Simulation summary

[DFT (PBEsol)] α-cristobalite SiO2(101) with 4.9 single silanols per nm², band of the Si-O stretch of OH bonded to Si (mixed with the bend of OH bonded to Si; motion of the slab's own bonds; the lower in wavenumber of 2 such; one mode per cell) at the reacting site before the step Zr-O-H* + Hf(NMe2)4 → Zr-O-Hf(NMe2)3* + HNMe2 (earlier: ZrCl4 binds at O-H and loses Cl as HCl, then H2O replaces the grafted group's Cl with OH, releasing HCl (three times)), 1.6 nm² cell (remark: such values missed their lab check in r2SCAN+rVV10): harmonic wavenumber = 937 cm-1